Simulation summary

With r2SCAN + SOC, we obtain for n-type carriers in AgInGeTe<sub>4</sub> (space group No. 82) (remark: The undoped crystal's own electrons and holes change the coefficient by 10 μV/K or more up to 10¹⁹ per cm³ at 900 K, and the second set's often at heavier doping and lower temperature too. Those values hang on the gap, and on giving electrons and holes the same relaxation time. r2SCAN usually makes a gap too narrow. HSE06 gives these bands a gap of 1.10 eV) a thermopower at room temperature for a doping level of 1e+18 cm⁻³ of -437 μV/K, a thermopower at room temperature for a doping level of 1e+19 cm⁻³ of -248 μV/K, a thermopower at room temperature for a doping level of 1e+20 cm⁻³ of -120 μV/K and a thermopower at room temperature for a doping level of 1e+21 cm⁻³ of -51 μV/K.
With r2SCAN + SOC, we obtain for n-type carriers in chalcopyrite LiInTe<sub>2</sub> a thermopower at room temperature for a doping level of 1e+18 cm⁻³ of -339 μV/K, a thermopower at room temperature for a doping level of 1e+19 cm⁻³ of -174 μV/K, a thermopower at room temperature for a doping level of 1e+20 cm⁻³ of -109 μV/K and a thermopower at room temperature for a doping level of 1e+21 cm⁻³ of -62 μV/K.
Calculations on n-type carriers in α-NaVO<sub>3</sub> with r2SCAN + SOC (remark: The electrons are so heavy that they may hop rather than move in bands, which the calculation assumes) yield a thermopower at room temperature for a doping level of 1e+18 cm⁻³ of -860 μV/K, a thermopower at room temperature for a doping level of 1e+19 cm⁻³ of -661 μV/K, a thermopower at room temperature for a doping level of 1e+20 cm⁻³ of -463 μV/K and a thermopower at room temperature for a doping level of 1e+21 cm⁻³ of -264 μV/K.
Calculations on hole transport in melilite-type La<sub>2</sub>Be<sub>2</sub>GeO<sub>7</sub> with HSE06 + SOC yield a thermopower at room temperature for a doping level of 1e+18 cm⁻³ of 607 μV/K, a thermopower at room temperature for a doping level of 1e+19 cm⁻³ of 409 μV/K, a thermopower at room temperature for a doping level of 1e+20 cm⁻³ of 219 μV/K and a thermopower at room temperature for a doping level of 1e+21 cm⁻³ of 68 μV/K.
Calculations on hole transport in SrPtGeO<sub>5</sub> (space group No. 15) with HSE06 + SOC yield a thermopower at room temperature for a doping level of 1e+18 cm⁻³ of 733 μV/K, a thermopower at room temperature for a doping level of 1e+19 cm⁻³ of 535 μV/K, a thermopower at room temperature for a doping level of 1e+20 cm⁻³ of 337 μV/K and a thermopower at room temperature for a doping level of 1e+21 cm⁻³ of 138 μV/K.
Calculations on holes in Zn(NH3)CO3 (space group Pna21) with HSE06 + SOC yield a thermopower at room temperature for a doping level of 1e+18 cm⁻³ of 700 μV/K, a thermopower at room temperature for a doping level of 1e+19 cm⁻³ of 502 μV/K, a thermopower at room temperature for a doping level of 1e+20 cm⁻³ of 308 μV/K and a thermopower at room temperature for a doping level of 1e+21 cm⁻³ of 144 μV/K.
With HSE06 + SOC, we obtain for electrons in BaCuScSe3 (space group Cmcm) a thermopower at room temperature for a doping level of 1e+18 cm⁻³ of -436 μV/K, a thermopower at room temperature for a doping level of 1e+19 cm⁻³ of -243 μV/K, a thermopower at room temperature for a doping level of 1e+20 cm⁻³ of -87 μV/K and a thermopower at room temperature for a doping level of 1e+21 cm⁻³ of -24 μV/K.
Calculations on n-type carriers in ordered Mg<sub>0.5</sub>Hg<sub>0.5</sub>Se (space group No. 156) with r2SCAN + SOC (remark: The undoped crystal's own electrons and holes change the coefficient by 10 μV/K or more up to 10¹⁸ per cm³ at 900 K, and the second set's often at heavier doping and lower temperature too. Those values hang on the gap, and on giving electrons and holes the same relaxation time. r2SCAN usually makes a gap too narrow. HSE06 gives these bands a gap of 1.03 eV) yield a thermopower at room temperature for a doping level of 1e+18 cm⁻³ of -196 μV/K and a thermopower at room temperature for a doping level of 1e+19 cm⁻³ of -64 μV/K.
Calculations on n-type carriers in LiTlHPO<sub>3</sub> (space group No. 5) with r2SCAN + SOC yield a thermopower at room temperature for a doping level of 1e+18 cm⁻³ of -681 μV/K, a thermopower at room temperature for a doping level of 1e+19 cm⁻³ of -482 μV/K, a thermopower at room temperature for a doping level of 1e+20 cm⁻³ of -286 μV/K and a thermopower at room temperature for a doping level of 1e+21 cm⁻³ of -110 μV/K.
Calculations on hole transport in Ba<sub>3</sub>Ge<sub>2</sub>N<sub>2</sub> (space group No. 11) with HSE06 + SOC yield a thermopower at room temperature for a doping level of 1e+18 cm⁻³ of -4 μV/K, a thermopower at room temperature for a doping level of 1e+19 cm⁻³ of -5 μV/K, a thermopower at room temperature for a doping level of 1e+20 cm⁻³ of -5 μV/K and a thermopower at room temperature for a doping level of 1e+21 cm⁻³ of -8 μV/K.
With HSE06 + SOC, we obtain for hole transport in Ag<sub>3</sub>BO<sub>3</sub> (space group No. 167) a thermopower at room temperature for a doping level of 1e+18 cm⁻³ of 723 μV/K, a thermopower at room temperature for a doping level of 1e+19 cm⁻³ of 524 μV/K, a thermopower at room temperature for a doping level of 1e+20 cm⁻³ of 325 μV/K and a thermopower at room temperature for a doping level of 1e+21 cm⁻³ of 123 μV/K.
With HSE06 + SOC, we obtain for hole transport in ZrAs<sub>2</sub> (space group No. 62) a thermopower at room temperature for a doping level of 1e+18 cm⁻³ of -6 μV/K, a thermopower at room temperature for a doping level of 1e+19 cm⁻³ of -6 μV/K, a thermopower at room temperature for a doping level of 1e+20 cm⁻³ of -4 μV/K and a thermopower at room temperature for a doping level of 1e+21 cm⁻³ of 20 μV/K.